Within r2SCAN, a Ga atom (bonded to 5 O; 3.76 Å from the defect) at an O vacancy (charge 0; the missing O was bonded to 2 In and 2 Ga; nearest metals In at 1.8 Å, Ga at 1.8 Å, In at 2.1 Å, Ga at 2.3 Å and Ga at 3.7 Å) in amorphous In-Ga-O with In:Ga = 2:1 (remark: such values missed their lab check; a learned potential made the glass; the sign means little, as η is near 1) is found to have a ⁷¹Ga QCC (C_Q) of 10.8 MHz and an EFG asymmetry parameter η of 0.93.
A Ga atom (bonded to 4 O; 3.34 Å from the defect) at an O vacancy holding one H (charge +1; as H on metal; the missing O was bonded to 1 Ga and 3 Zn; nearest metals Zn at 1.8 Å, Zn at 1.9 Å, Zn at 2.8 Å, Ga at 3.0 Å and Zn at 3.2 Å) in amorphous Ga-Zn-O with Ga:Zn = 1:2 was studied in LAK on r²SCAN geometries (remark: such values missed their lab check; a learned potential made the glass; includes a lasting rearrangement of the glass), where its ⁷¹Ga QCC (C_Q) equals 13.7 MHz.
A Ga atom (bonded to 4 O; 2.65 Å from the defect) at interstitial H (charge -1; as H on metal; nearest metals Ga at 1.5 Å, Ga at 2.7 Å, Ga at 2.8 Å, Ga at 3.2 Å and Zn at 3.3 Å) in a-InGaZnO4 (low density, 5.53 g/cc) was studied in LAK on r²SCAN geometries (remark: such values missed their lab check; a learned potential made the glass; usually not the lowest form at this charge; includes a lasting rearrangement of the glass), where its ⁷¹Ga QCC (C_Q) equals -21.2 MHz.
A Ga atom (bonded to 5 O; 2.72 Å from the defect) at interstitial H (charge +1; as a hydroxyl; nearest metals In at 2.5 Å, In at 2.5 Å, In at 2.7 Å, Ga at 2.7 Å and Ga at 2.7 Å) in amorphous In-Ga-O with In:Ga = 1:2 was studied in r2SCAN (remark: such values missed their lab check; a learned potential made the glass), where its ⁷¹Ga QCC (C_Q) equals -15.8 MHz and its EFG asymmetry parameter η equals 0.54.
A Ga atom (bonded to 4 O; 3.14 Å from the defect) at an O vacancy (charge 0; the missing O was bonded to 3 Ga; nearest metals Ga at 1.5 Å, Ga at 1.7 Å, Ga at 2.4 Å, Ga at 3.1 Å and Ga at 3.4 Å) in amorphous Ga-Zn-O with Ga:Zn = 5:1 was studied in r2SCAN (remark: such values missed their lab check; a learned potential made the glass), where its ⁷¹Ga QCC (C_Q) equals 17.3 MHz and its EFG asymmetry parameter η equals 0.60.
A Ga atom (neighbours O at 1.77, 1.82 and 1.88 Å; H at 1.60 Å; nearest metal Zn at 2.93 Å; 1.59 Å from the defect) at an O vacancy holding one H (charge +1; as H on metal; the missing O was bonded to 2 Ga and 1 Zn; nearest metals Ga at 1.6 Å, Ga at 2.0 Å, Zn at 2.5 Å, Zn at 3.1 Å and Zn at 3.3 Å) in amorphous Ga-Zn oxide (Ga:Zn = 1:1) was studied in r2SCAN (remark: such values missed their lab check; a learned potential made the glass; the sign means little, as η is near 1), where its ⁷¹Ga QCC (C_Q) equals -12.9 MHz and its EFG asymmetry parameter η equals 0.94.
A Ga atom (bonded to 4 O; 3.59 Å from the defect) at interstitial H (charge -1; as H on metal; nearest metals Ga at 1.6 Å, In at 1.9 Å, Ga at 2.9 Å, In at 3.3 Å and Ga at 3.4 Å) in amorphous indium gallium zinc oxide with an atomic ratio of In:Ga:Zn = 2:3:1 was studied in LAK on r²SCAN geometries (remark: such values missed their lab check; a learned potential made the glass; usually not the lowest form at this charge; includes a lasting rearrangement of the glass), where its ⁷¹Ga QCC (C_Q) equals 17.2 MHz.
A Ga atom (bonded to 6 O; 3.92 Å from the defect) at interstitial H (charge -1; as a hydroxyl; nearest metals Ga at 2.4 Å, Ga at 2.5 Å, Ga at 2.6 Å, Ga at 2.6 Å and Ga at 2.9 Å) in non-crystalline Ga2O3 was studied in HSE06 on r²SCAN geometries (remark: such values missed their lab check; a learned potential made the glass; metals trap two of the electrons; includes a lasting rearrangement of the glass), where its ⁷¹Ga QCC (C_Q) equals -26.1 MHz.
Within r2SCAN, a Ga atom (bonded to 4 O at 1.83 to 1.87 Å) (the lower in coupling of 2 such) in amorphous In-Ga-Zn oxide (In:Ga:Zn = 1:3:6) (defect-free, quenched sample 7) (remark: such values missed their lab check; a learned potential made the glass) is found to have a ⁷¹Ga QCC (C_Q) of -7.4 MHz and an EFG asymmetry parameter η of 0.49.
A Ga atom (bonded to 5 O; to 4 O without the defect; 3.14 Å from the defect) at an O vacancy with one H 3.1 Å away (charge -1; as H on metal; the missing O was bonded to 2 Ga and 1 Zn; the metals nearest to the vacant site are In at 1.8 Å, Zn at 2.1 Å, Ga at 2.7 Å, In at 3.0 Å and Ga at 3.1 Å) in amorphous In-Ga-Zn oxide (In:Ga:Zn = 1:1:2) was studied in r2SCAN (remark: such values missed their lab check; a learned potential made the glass; it may ionize in a larger cell; metals trap two of the electrons, and in HSE06 such forms are almost never as stable as charge +1), where its ⁷¹Ga QCC (C_Q) equals 17.1 MHz and its EFG asymmetry parameter η equals 0.20.
A Ga atom (bonded to 4 O; 2.61 Å from the defect) at an O vacancy (charge +2; the missing O was bonded to 3 In and 1 Ga; nearest metals In at 2.2 Å, In at 2.3 Å, In at 2.5 Å, Ga at 2.6 Å and Ga at 3.1 Å) in amorphous indium gallium zinc oxide with an atomic ratio of In:Ga:Zn = 2:1:3 was studied in r2SCAN (remark: such values missed their lab check; a learned potential made the glass), where its ⁷¹Ga QCC (C_Q) equals -11.9 MHz and its EFG asymmetry parameter η equals 0.55.
Within HSE06 on r²SCAN geometries, a Ga atom (bonded to 4 O at 1.80 to 1.91 Å) in amorphous Ga-Zn oxide (Ga:Zn = 2:1) (defect-free, quenched sample 4) (remark: such values missed their lab check; a learned potential made the glass) is found to have a ⁷¹Ga QCC (C_Q) of 17.9 MHz.